Simulation summary

1. YbIr, (110) film, about 12 Å thick, with Ag for the outermost Ir: HSE12 theoretical bandgap energy 0.00 eV
2. intermetallic Ta2Nb, (10-10)-oriented slab, thickness ≈ 12 Å, indexed as {211} in the underlying cubic cell, Zr substituted for the outermost Ta: GGA-PBEsol vacuum work function 3.31 eV
3. hexagonal Li2CO3 in P6_3/mcm, neutral interstitial oxygen, 36-atom cell, chemical potentials of the pure elements: r²SCAN ΔE_f 2.97 eV
4. rhombohedral barium palladium copper phosphide (Ba2Pd6CuP) in R-3m, silver dopant on a copper site, 1/4 substitution: PET-OMat-S (machine-learned potential) energy of substitution 0.55 eV
5. Hf2Ge in P-62m, Zr substituting for Hf (11-fold site), 1 in 18: r²SCAN energy of substitution -0.29 eV
6. WC-type NbN in P-6m2, Mo substituting for Nb, 1 in 18: GGA-PBEsol N(E) within ~0.4 eV of E_F 0.108 states/eV per atom
7. orthorhombic intermetallic CaCoGa4 in Pmma: r²SCAN a 7.648 Å, b lattice parameter 3.918 Å, unit-cell parameter c 6.793 Å
8. orthorhombic intermetallic NbIr in Pmma, (100) surface, film thickness 6.8 Å: r²SCAN+SOC N(E) within ~0.2 eV of E_F 1.109 states/eV per atom
9. intermetallic Mg2Zr2Zn, (001)-oriented slab, ~10 Å thick, indexed on the ordered crystal's axes, outermost Mg replaced by In: r²SCAN N(E) within ~0.2 eV of E_F 1.144 states/eV per atom
10. rhombohedral hafnium sulfide (HfS2) in R-3m, nanosheet, 1L: r²SCAN+D3(BJ) ionization potential (IP) 6.71 eV
11. calcium manganese iodide (Ca2MnI6), nanosheet: GGA-PBEsol CBM depth below vacuum 3.98 eV
12. tetragonal intermetallic MoPt in P4/mmm: BEEF-vdW N(E) within ~0.2 eV of E_F 0.937 states/eV per atom, average electron speed at the Fermi level 4.228 10⁵ m/s
13. hexagonal Sc2AsTe in P6_3/mmc, (11-20) surface, film thickness 3.9 Å: HSE12 (remark: doubtful: it includes the strain energy of another functional's geometry) specific surface energy 0.78 J m⁻²
14. monoclinic lanthanum manganese nickel oxide (La2MnNiO6) in P2_1/c, (010) surface, film thickness 10.8 Å: PBEsol+U ionization potential (IP) 5.67 eV
15. TiS3 in P21/m, Bi substituting for S (site 2 of 3), 1 in 24: SCAN (remark: doubtful: it includes the strain energy of another functional's geometry) energy of substitution 1.87 eV
16. Hf3Sn2Se5Te5 in P1, neutral Hf vacancy (site 3 of 3), 30-atom cell: rev-vdW-DF2 (remark: doubtful: the cell, or its vacuum, may be too small for this result) N(E) within ~0.4 eV of E_F 0.344 states/eV per atom